Calculated properties

Within SevenNet-l3i5+D3(BJ) (machine-learned potential), monoclinic Ba$_2$SiOSe$_3$ (space group P2$_1$/m, monoclinic) is found to have a lowest optical phonon at the zone centre (negative if imaginary) of -63.82 cm⁻¹.